Calculations on the ligand transfer F* + Al(C2H5)3 → C2H5* + AlF(C2H5)2, which hands C2H5 to a top Si atom (originally bonded to 3 O and 1 F) on amorphous SiO2 film surface carrying 4.1 fluorine atoms per nm² (1.45 nm² surface cell) with ωB97M-V//r2SCAN+rVV10 with a CCSD(T) cluster correction (remark: not checked against measurements; one patch of a glass that a learned potential made; the surface is metastable, as it has a lower form) yield a binding energy of the reactant on the surface before reaction (negative if bound) of -0.75 eV, an energy of reaction between the separated reactants and the separated products of -0.78 eV, a reaction energy before product desorption, relative to the separated reactants of -1.17 eV and a desorption energy of the volatile product of 0.39 eV.

With rev-vdW-DF2//r2SCAN+rVV10, we obtain for the reaction AlMe2Cl → AlMeCl* + Me* (dissociative adsorption) on Si(100)-p(2×2) buckled-dimer surface, adsorbate-free (1.18 nm² supercell) (remark: not checked against measurements) a reactant Ead (negative for exothermic adsorption) of -1.85 eV, a reaction energy relative to the separated reactants of -2.36 eV and a ΔE from the isolated reactants to the product at the lowest-energy site found of -2.64 eV.

With rev-vdW-DF2//r2SCAN+rVV10, we obtain for the etch step (*Ge)2SiCl2 + Cl(g) → (*Ge)SiCl3 + *Ge• (Cl• breaking the Si-Ge back bond, from the Si side; once the site has reacted with 1 Cl2) on Si0.5Ge0.5(100)-(2×1) surface, each dimer atom capped by one Cl (initial bond lengths at one Si site: Si–Cl 2.03 and 2.09 Å, Si–Ge 2.37 and 2.43 Å, cell area 1.22 nm²) (remark: not checked against measurements; includes the strain of a crowded layer; one random arrangement of the alloy; without the halogen atom's spin-orbit coupling) a binding energy of the reactant on the surface before reaction (negative if bound) of -0.59 eV.

Calculations on the reaction BH3(g) + Cl* → BH2* + HCl(g) (exchange with a surface group; the two bonds swap partners) at a surface Ge atom on chlorine-terminated Ge(001)-2×1 surface (2.56 nm² surface cell) with r2SCAN+rVV10 (remark: not checked against measurements) yield a pre-reaction adsorption energy, negative when bound of -0.50 eV and an E(separated products) − E(separated reactants) of 0.24 eV.

With rev-vdW-DF2//r2SCAN+rVV10, we obtain for the etch step (*N)SiF3 + CF4(g) → *N(CF3) + SiF4(g) (CF4 breaking the last Si-N back bond; once the site has reacted with 2 HF; the site also has a dative bond) on β-Si3N4(0001) with 6.0 NH2 and 6.0 NH per nm² (1.50 nm² cell) (remark: not checked against measurements; the reference surface relaxed to a lower form) a binding energy of the reactant on the surface before reaction (negative if bound) of -0.14 eV and an energy of reaction between the separated reactants and the separated products of -0.35 eV.

Calculations on the reaction O-H* + Si2Cl6 → O-Si(SiCl3)Cl2* + HCl (first ligand exchange; SiCl3 = trichlorosilyl) on amorphous Al2O3 surface bearing 7.2 OH groups per nm² (1.11 nm² surface cell) with RPBE//r2SCAN+rVV10 (remark: not checked against measurements; one patch of a glass that a learned potential made; other bonds change too) yield a pre-reaction adsorption energy, negative when bound of 0.54 eV, an E(separated products) − E(separated reactants) of 0.04 eV, a reaction energy ΔE, separated reactants → adsorbed products (before desorption) of 0.03 eV and a desorption energy of the gas-phase product of 0.01 eV.

Calculations on the ligand transfer F* + AlCl(CH3)2 → Cl* + AlF(CH3)2, which hands Cl to a top Ga atom (originally bonded to 3 F and 2 O) on fluorinated β-Ga2O3 (010) surface with an F coverage of 11.6 nm⁻² (1.37 nm² surface cell) with r2SCAN+rVV10 (remark: not checked against measurements; the surface is metastable, as it has a lower form) yield a binding energy of the reactant on the surface before reaction (negative if bound) of -2.41 eV and a reaction energy before product desorption, relative to the separated reactants of -2.27 eV.

Calculations on the reaction HCl(g) → Cl* + H* (dissociative adsorption; Cl goes to the In adatom and H to the In rest atom) at an adatom and the nearest rest atom (bare In and bare In) on clean InN(0001)-2×2 with In adatoms (1.30 nm² cell) with RPBE//r2SCAN+rVV10 (remark: not checked against measurements; its electronic state is in doubt; the path was followed in a higher electronic state; the surface has already gained unpaired spins) yield a pre-reaction adsorption energy, negative when bound of 0.00 eV.